{"compound": "tetragonal TlBa₂Nb₃O₁₀", "space_group": "P4/mmm, no. 123", "method": "DFT (r2SCAN)", "E_form [eV/atom]": -2.9}